DFT results

Zr3Y4O12 (space group No. 2); r2SCAN meta-GGA; G 81 GPa; Young's modulus E 210 GPa
Co8Ti (space group No. 139); r2SCAN meta-GGA; G 86 GPa; Young's modulus E 225 GPa
chair graphane (CH); r2SCAN meta-GGA; G 62 GPa; Young's modulus E 144 GPa
Al2Mn (space group No. 71); r2SCAN meta-GGA; G 80 GPa; Young's modulus E 188 GPa
MnBiO2F (space group No. 8); r2SCAN+rVV10; G 22 GPa; Young's modulus E 57 GPa
TiMnLiO4 (space group No. 152); r2SCAN+U; G 62 GPa; Young's modulus E 159 GPa
V7O9 (space group No. 161); r2SCAN+U; G 80 GPa; Young's modulus E 208 GPa
FeLiSe2 (space group No. 1); r2SCAN+rVV10; G 12 GPa; Young's modulus E 33 GPa
SnRu2Co2Sc2Sb (space group No. 99); r2SCAN meta-GGA; G 96 GPa; Young's modulus E 241 GPa
AlPO4 (space group Fd-3m); r2SCAN meta-GGA; G 90 GPa; Young's modulus E 240 GPa; vs lab value: AlPO4 (berlinite, P3121): shear modulus 33 GPa (single crystal, 298 K, isotropic average)
Mo8Ni3N12 (space group No. 12); r2SCAN meta-GGA; G 156 GPa; Young's modulus E 395 GPa
tetradymite-type Sb2Te2Se (space group No. 166); r2SCAN+rVV10; G 20 GPa; Young's modulus E 49 GPa
Cr2GeN (space group No. 63); r2SCAN meta-GGA; G 83 GPa; Young's modulus E 211 GPa
Ni7Fe22O40 (space group P2); r2SCAN+U; G 72 GPa; Young's modulus E 192 GPa
zinc-blende manganous oxide; r2SCAN+U; G 27 GPa; Young's modulus E 75 GPa; vs lab value: MnO (cubic, Fm-3m): Young's modulus 173 GPa (polycrystal, 293 K, isotropic average from single-crystal data); MnO (rock salt, Fm-3m): shear modulus 68.49 GPa (296 K, Hill average of single-crystal constants, pulse ultrasonics)
CuCo2O4 (copper cobaltite) (space group No. 2); r2SCAN+U; G 68 GPa; Young's modulus E 180 GPa
NiMgH2 (space group No. 123); r2SCAN meta-GGA; G 56 GPa; Young's modulus E 143 GPa
CoFeP (space group No. 189); r2SCAN meta-GGA; G 110 GPa; Young's modulus E 278 GPa
Ga2Os (space group No. 139); r2SCAN+rVV10; G 142 GPa; Young's modulus E 347 GPa
MnCo2As (space group Cmcm); r2SCAN meta-GGA; G 49 GPa; Young's modulus E 130 GPa
Fe3IrO6 (space group R-3); r2SCAN meta-GGA; G 60 GPa; Young's modulus E 165 GPa
WSc3O6 (space group No. 206); r2SCAN+U; G 74 GPa; Young's modulus E 196 GPa
AlMnF7 (space group No. 14); r2SCAN+U; G 24 GPa; Young's modulus E 55 GPa
Ru27TaSi26 (space group No. 221); r2SCAN meta-GGA; G 126 GPa; Young's modulus E 329 GPa
Mo3TiN4 (space group No. 164); r2SCAN meta-GGA; G 213 GPa; Young's modulus E 531 GPa
Al3CoMn2 (space group No. 12); r2SCAN meta-GGA; G 80 GPa; Young's modulus E 196 GPa
Nb2Zr3Ge3 (space group No. 12); r2SCAN meta-GGA; G 61 GPa; Young's modulus E 162 GPa
LiFeP2O7 (space group C2); r2SCAN+U; G 66 GPa; Young's modulus E 168 GPa
LiAl(SeO4)2 (space group C2/m); r2SCAN meta-GGA; G 40 GPa; Young's modulus E 93 GPa
Zn2MgSe3 (space group No. 44); r2SCAN meta-GGA; G 24 GPa; Young's modulus E 65 GPa
NiFe2O4 (space group Ima2); r2SCAN+U; G 74 GPa; Young's modulus E 196 GPa; vs lab value: NiFe2O4 (Fd-3m): shear modulus 73.4 GPa (polycrystal, 298 K), Young's modulus 180 GPa
AuGeP (space group No. 14); r2SCAN+rVV10; G 49 GPa; Young's modulus E 127 GPa